{"compound": "the reaction MoO2Br* → MoOBr* + O* on Mo(111)", "method": "harmonic transition-state theory on rev-vdW-DF2", "remark": "this method missed its lab check on barriers", "log10(k_1/s⁻¹), forward step, T = 200 °C": 4.1, "log10(k_1/s⁻¹), forward step, T = 300 °C": 5.6, "log10(k_1/s⁻¹), forward step, T = 400 °C": 6.8, "log10 of the reverse rate constant in s⁻¹ at 300 °C, per site at unit coverages": 8.2}
{"compound": "splitting of SiBr3CH3* into SiBr3* and CH3* on the tetragonal MoSi2(112) surface with silicon as the outermost layer", "method": "harmonic transition-state theory on r²SCAN+rVV10//rev-vdW-DF2", "remark": "the same calculation in rev-vdW-DF2 missed its lab check on barriers", "log10(k_1/s⁻¹), forward step, T = 200 °C": -5.5, "log10(k_1/s⁻¹), forward step, T = 300 °C": -2.2, "log10(k_1/s⁻¹), forward step, T = 400 °C": 0.1, "log10 of the reverse rate constant in s⁻¹ at 300 °C, per site at unit coverages": -13.6, "log10 of the reactive sticking coefficient at 300 °C": -14.6}
{"compound": "elementary step Rh(CH3)(CO)2* + * → Rh(CO)2* + CH3* on Rh(211)", "method": "harmonic transition-state theory on optB88-vdW//rev-vdW-DF2", "remark": "the same calculation in rev-vdW-DF2 missed its lab check on barriers", "log10(k_1/s⁻¹), forward step, T = 200 °C": 12.7, "log10(k_1/s⁻¹), forward step, T = 300 °C": 12.8, "log10(k_1/s⁻¹), forward step, T = 400 °C": 12.8, "log10 of the reverse rate constant in s⁻¹ at 300 °C, per site at unit coverages": 10.4}
{"compound": "the reaction TiBr4* → TiBr3* + Br* on Al-terminated γ-TiAl(110)", "method": "harmonic transition-state theory on optB88-vdW//rev-vdW-DF2", "remark": "the same calculation in rev-vdW-DF2 missed its lab check on barriers", "log10(k_1/s⁻¹), forward step, T = 200 °C": 9.1, "log10(k_1/s⁻¹), forward step, T = 300 °C": 9.8, "log10(k_1/s⁻¹), forward step, T = 400 °C": 10.3, "log10 of the reverse rate constant in s⁻¹ at 300 °C, per site at unit coverages": 11.3, "log10 of the reactive sticking coefficient at 300 °C": 0.0}
{"compound": "surface reaction CH3* → CH2* + H* on the Si-terminated IrSi(011) surface (axes b < a < c)", "method": "harmonic transition-state theory on optB88-vdW//rev-vdW-DF2", "remark": "the same calculation in rev-vdW-DF2 missed its lab check on barriers", "log10(k_1/s⁻¹), forward step, T = 200 °C": 0.9, "log10(k_1/s⁻¹), forward step, T = 300 °C": 2.9, "log10(k_1/s⁻¹), forward step, T = 400 °C": 4.3, "log10 of the reverse rate constant in s⁻¹ at 300 °C, per site at unit coverages": 9.8}
{"compound": "reaction AlH(EtCp)* → AlH* + (EtCp)* on Al-terminated RuAl(100)", "method": "harmonic transition-state theory on rev-vdW-DF2", "remark": "this method missed its lab check on barriers; DFT didn't follow the whole path", "log10(k_1/s⁻¹), forward step, T = 200 °C": 8.7, "log10(k_1/s⁻¹), forward step, T = 300 °C": 9.4, "log10(k_1/s⁻¹), forward step, T = 400 °C": 9.8, "log10 of the reverse rate constant in s⁻¹ at 300 °C, per site at unit coverages": 8.0}
{"compound": "dissociation of adsorbed SiCl into adsorbed Cl and Si on Ni(111)", "method": "harmonic transition-state theory on rev-vdW-DF2", "remark": "this method missed its lab check on barriers", "log10(k_1/s⁻¹), forward step, T = 200 °C": 5.9, "log10(k_1/s⁻¹), forward step, T = 300 °C": 7.1, "log10(k_1/s⁻¹), forward step, T = 400 °C": 7.9, "log10 of the reverse rate constant in s⁻¹ at 300 °C, per site at unit coverages": 7.7}
{"compound": "the reaction cyclo[CCHCHCHCHCH]* + O* → cyclo[CCHCHCCHCH]* + OH* on W(110)", "method": "harmonic transition-state theory on optB88-vdW//rev-vdW-DF2", "remark": "the same calculation in rev-vdW-DF2 missed its lab check on barriers", "log10 of the forward rate constant in s⁻¹ at 200 °C, per site at unit coverages": -4.3, "log10 of the forward rate constant in s⁻¹ at 300 °C, per site at unit coverages": -1.3, "log10 of the forward rate constant in s⁻¹ at 400 °C, per site at unit coverages": 0.8, "log10 of the reverse rate constant in s⁻¹ at 300 °C, per site at unit coverages": 9.8}
{"compound": "reaction CH* → C* + H* on Si-terminated C49-TiSi2(021) (axes a < c < b)", "method": "harmonic transition-state theory on r²SCAN+rVV10//rev-vdW-DF2", "remark": "the same calculation in rev-vdW-DF2 missed its lab check on barriers", "log10(k_1/s⁻¹), forward step, T = 200 °C": -3.3, "log10(k_1/s⁻¹), forward step, T = 300 °C": -0.5, "log10(k_1/s⁻¹), forward step, T = 400 °C": 1.6, "log10 of the reverse rate constant in s⁻¹ at 300 °C, per site at unit coverages": 0.5}
{"compound": "dissociation of CH2CH* into C2H2* and H* on N-terminated ε-TaN(10-11)", "method": "harmonic transition-state theory on rev-vdW-DF2", "remark": "this method missed its lab check on barriers; the barrier may be too low, as DFT didn't follow the whole path", "log10(k_1/s⁻¹), forward step, T = 200 °C": 9.9, "log10(k_1/s⁻¹), forward step, T = 300 °C": 10.6, "log10(k_1/s⁻¹), forward step, T = 400 °C": 11.0, "log10 of the reverse rate constant in s⁻¹ at 300 °C, per site at unit coverages": 2.1}
{"compound": "elementary step Ru(PF2)2(PF3)* + * → Ru(PF2)(PF3)* + PF2* on Ru(0001)", "method": "harmonic transition-state theory on optB88-vdW//rev-vdW-DF2", "remark": "the same calculation in rev-vdW-DF2 missed its lab check on barriers; a ligand is bound by another atom than usual", "log10(k_1/s⁻¹), forward step, T = 200 °C": 4.7, "log10(k_1/s⁻¹), forward step, T = 300 °C": 6.2, "log10(k_1/s⁻¹), forward step, T = 400 °C": 7.3}
{"compound": "SiH3N(CH3)2* → N(CH3)2* + SiH3* on Ni-terminated δ-Ni2Si(100) (b < a < c)", "method": "harmonic transition-state theory on r²SCAN+rVV10//rev-vdW-DF2", "remark": "the same calculation in rev-vdW-DF2 missed its lab check on barriers; it probably has a faster way to split", "log10(k_1/s⁻¹), forward step, T = 200 °C": 3.0, "log10(k_1/s⁻¹), forward step, T = 300 °C": 4.7, "log10(k_1/s⁻¹), forward step, T = 400 °C": 6.0, "log10 of the reverse rate constant in s⁻¹ at 300 °C, per site at unit coverages": 1.2, "log10 of the reactive sticking coefficient at 300 °C": 0.0}
{"compound": "reaction Ni(CH3CH(CH3)NCHCNCH(CH3)CH3)(iPr-dad)* → Ni(iPr-dad)* + CH3CH(CH3)NCHCNCH(CH3)CH3* on Si-terminated NiSi2(111)", "system": "iPr-dad: 1,4-diisopropyl-1,4-diazabutadiene", "method": "harmonic transition-state theory on optB88-vdW//rev-vdW-DF2", "remark": "the same calculation in rev-vdW-DF2 missed its lab check on barriers", "log10(k_1/s⁻¹), forward step, T = 200 °C": 2.5, "log10(k_1/s⁻¹), forward step, T = 300 °C": 4.3, "log10(k_1/s⁻¹), forward step, T = 400 °C": 5.5, "log10 of the reverse rate constant in s⁻¹ at 300 °C, per site at unit coverages": 0.7}
{"compound": "surface reaction PtF4* → PtF3* + F* on the Si-terminated PtSi(011) surface (axes b < a < c)", "method": "harmonic transition-state theory on optB88-vdW//rev-vdW-DF2", "remark": "the same calculation in rev-vdW-DF2 missed its lab check on barriers; further bonds break past the saddle", "log10(k_1/s⁻¹), forward step, T = 200 °C": 12.4, "log10(k_1/s⁻¹), forward step, T = 300 °C": 12.5, "log10(k_1/s⁻¹), forward step, T = 400 °C": 12.5, "log10 of the reverse rate constant in s⁻¹ at 300 °C, per site at unit coverages": -1.8}
{"compound": "reaction Mo(N(CH3)2)4(NH)* → Mo(N(CH3)2)4* + NH* on Mo/N-terminated β-Mo2N(001)", "method": "harmonic transition-state theory on RPBE//rev-vdW-DF2", "log10(k_1/s⁻¹), forward step, T = 200 °C": -0.3, "log10(k_1/s⁻¹), forward step, T = 300 °C": 2.0, "log10(k_1/s⁻¹), forward step, T = 400 °C": 3.7, "log10 of the reverse rate constant in s⁻¹ at 300 °C, per site at unit coverages": 2.7}
{"compound": "the reaction cyclo[CH2CH2CH2CHCH]* → cyclo[CH2CH2CHCHCH]* + H* on Ni/Si-terminated NiSi(111)", "method": "harmonic transition-state theory on RPBE//rev-vdW-DF2", "log10(k_1/s⁻¹), forward step, T = 200 °C": 1.8, "log10(k_1/s⁻¹), forward step, T = 300 °C": 3.8, "log10(k_1/s⁻¹), forward step, T = 400 °C": 5.3, "log10 of the reverse rate constant in s⁻¹ at 300 °C, per site at unit coverages": -0.4, "log10 of the reactive sticking coefficient at 300 °C": -8.4}